First-principles data

Task: estimate the r²SCAN+rVV10 result for Ba<sub>2</sub>SrWO<sub>6</sub> in R-3, #148.
Answer: density 6.80 g/cm³, energy above competing phases -33 meV/atom and cohesive energy 6.23 eV/atom